First-principles data

Within r²SCAN+U, orthorhombic barium uranate (#57) is found to have a calculated E_g^dir of 2.68 eV. orthorhombic AcLaO2Te (#59) was studied in DD-r²SCANH with spin-orbit coupling, where its calculated band gap equals 3.21 eV.